DFT results

SrSiN2 (P2_1/c); r2SCAN; electrons' distance to the next band at their edge: 0.69 eV; holes' least distance to the next band, among the states near their edge: 0.13 eV; hole mass in the lightest direction: 0.81 mₑ; hole mass in the heaviest direction: 7.60 mₑ; distance from the holes' edge to the other spin's: 0.00 eV; holes' distance to the next band at their edge: 0.31 eV
BiCu8Ga7O16 (P1); r2SCAN; bulk modulus: 74 GPa
HfNiBi intermetallic (F-43m); r2SCAN+rVV10; volume: 19.8 Å³ per atom
barium bismuth indium sulfide (Ba2BiInS5) (Cmc2_1); G0W0 with spin-orbit coupling; computed band gap: 2.45 eV; vs expt.: band gap = 1.55 eV
Pt2ZnAl intermetallic (I4/mmm), spin-unpolarized; r2SCAN; computed band gap: 0.00 eV
molybdenum silicide (MoSi) (P4/nmm), Ge at infinite dilution; r2SCAN; heat of solution of Ge on Si's site: 0.14 eV; heat of solution of Ge on Si's site at saturation: 0.22 eV; change of volume by one atom of Ge on Si's site: 2.3 Å³
lithium iron tantalum oxide (Li7FeTa8O24) (P1); r2SCAN; formation energy: -2.75 eV per atom
bismuth copper telluride (BiCuTe2) (P3m1), neutral Va_Te; r2SCAN+rVV10; change of the net moment by a vacancy: 0.00 μB
barium aluminum antimonide (Ba3AlSb3) (Cmce), (001)-oriented surface; the study of adsorption in HSE06+D4 (starting from r2SCAN+rVV10's structures); adsorption energy of O by HSE06+D4: 0.07 eV; adsorption energy of S by HSE06+D4: -1.18 eV; adsorption energy of O less that of S by HSE06+D4: 1.251 eV
ScPtGa intermetallic (Pnma); r2SCAN; density: 9.93 g/cm³; energy above competing phases: -68 meV/atom; cohesive energy: 5.32 eV/atom; states at Fermi level: 0.43 per eV per atom
rock-salt tantalum carbide; LDA; shear modulus: 241 GPa; Young's modulus: 590 GPa; vs expt.: shear modulus = 220 GPa (B1, 300 K), Young's modulus = 537 GPa (face-centered cubic)
Zr6Nb30C24S (Cm), spin-unpolarized; r2SCAN; formation energy: -0.63 eV per atom
Sr2BN2F (Pnma); r2SCAN; bulk modulus: 73 GPa
BaAl2O(BO3)2 (R32); r2SCAN+rVV10; density: 3.04 g/cm³; energy above competing phases: 45 meV/atom; cohesive energy: 6.60 eV/atom
Tb2MgGe2 (P4/mbm); r2SCAN; shear modulus: 61 GPa; Young's modulus: 146 GPa
indium tin bromide (In2SnBr6) (R3); HSE06+D3; computed least direct gap: 2.60 eV; computed band gap with spin-orbit coupling: 2.55 eV; density: 4.48 g/cm³; energy above competing phases: 105 meV/atom